| crystal | symmetry | theory | remark | mixing energy relative to Mg$_{5}$ZnO$_{6}$ and Cd$_{5}$ZnO$_{6}$ in the C2/m structure [meV/atom] |
|---|---|---|---|---|
| Mg3Cd2ZnO6 | C2/m | AM05 | doubtful: it includes the strain energy of another functional's geometry | 45.47 |
| MgCd$_{4}$ZnO$_{6}$ | Cm | revPBE | - | 24.05 |